Simulation summary

| Crystal | Symmetry | Case | Theory | Density of states within about 0.2 eV of the Fermi energy [states/eV per atom] |
|---|---|---|---|---|
| intermetallic Y5Ag | P4/mmm | (110) slab, film thickness 7.5 Å | DFT-PBEsol | 1.789 |
| intermetallic Ti5In6 | Immm | (001) slab, film thickness 13.2 Å | OFR2 | 1.094 |
| vanadium tungsten silicide (VW4Si3) | I4/mcm | (101) slab, film thickness 8.6 Å | DFT-PBEsol | 0.747 |
| intermetallic LaAu2In | P6_3/mmc | (10-10) slab, film thickness 12.5 Å | BEEF-vdW | 0.685 |